Simulation summary

DFT (r2SCAN) gives interstitial oxygen near the interface between amorphous HfO2 and the underlying amorphous Al2O3 (5.1 Å into the amorphous Al2O3 from interface 2, bonded to 2 O at charge +2, bonded to 3 Al at charge -2) (remark: one site in one model; one charge is only metastable; the glass itself may hold the carrier; includes a wider rearrangement of the stack; the defect moves or rebonds away from this site; not converged with the cell's size; the same calculation in HSE06 missed its lab check) a (-1/-2) charge transition level above the VBM of amorphous HfO2 of -0.14 eV. HISS predicts that missing O atom with Cl added, near the boundary of amorphous HfO2 on amorphous SiO2 (0.3 Å into the amorphous HfO2 from interface 1) (remark: one site in one model; a metastable level in HSE06; the same calculation in HSE06 missed its lab check) has a (+1/0) charge transition level above the VBM of amorphous HfO2 of 5.54 eV and a (0/-1) charge transition level above the VBM of amorphous HfO2 of 3.44 eV.